Computed values

Gd- and F-doped o-ZrO$_{2}$ (Pca2₁), Gd on 12.5% of cation sites and F on 6.25% of anion sites, zero stress, single Zr$_{28}$Gd$_{4}$O$_{60}$F$_{4}$ SQS, lowest-energy unconstrained switching path found, 32 f.u. reversed / PBEsol (remark: not checked against measurements) / switching barrier 39.4 meV per formula unit
amorphous In-Ga-Zn oxide (In:Ga:Zn = 1:2:1), O atom (bonded to 2 In and 2 Ga; 2.71 Å from the defect) at interstitial H (charge -1; as H on metal; nearest metals Zn at 1.6 Å, Ga at 1.8 Å, Ga at 2.6 Å, Ga at 3.2 Å and In at 3.2 Å) / r2SCAN (remark: such values missed their lab check; a learned potential made the glass; usually not the lowest form at this charge; includes a lasting rearrangement of the glass; the sign means little, as η is near 1) / quadrupole coupling C_Q of ¹⁷O -3.79 MHz / field-gradient asymmetry η 0.99